DFT results

| formula | system | functional | remark | result |
|---|---|---|---|---|
| zinc oxide | Bi_Zn | DD-RSH-CAM | a further charge may be stable | upper limit of the stable charge-state range 1 e; lower end of the stable charge-state range 0.00 e |
| α-quartz SiO2(0001) with 9.7 geminal silanols per nm² | ordered monolayer of the aminosilane C14H16F17NSi (O-H* + R-SiMe2(NMe2) → O-SiMe2R* + HNMe2, R = 1H,1H,2H,2H-perfluorodecyl), 3.25 molecules per nm², 2 per cell | rev-vdW-DF2 | this kind of calculation missed its lab check; such tilts were far too large | tail tilt ⟨θ⟩ from the surface normal 3 degrees |